Computed values

PBEsol run on ErVO4 (space group I41/a), (001) surface, 5.5 Å film finished: net moment = 0.50 μB/atom
r2SCAN run on Mg2Rh (space group Cmcm), (110) surface plane, 12.4 Å film finished: density of states within about 0.2 eV of the Fermi level = 0.373 states/eV per atom